formula & symmetry & method & maximum dynamically screened moment of a d shell in the paramagnetic state [Bohr magnetons] & maximum instantaneous local moment of a d shell [Bohr magnetons] & quasiparticle mass renormalisation \\
\hline
Co3Cu & Immm & PBEsol+DMFT & 1.085 & 1.685 & 3.110 \\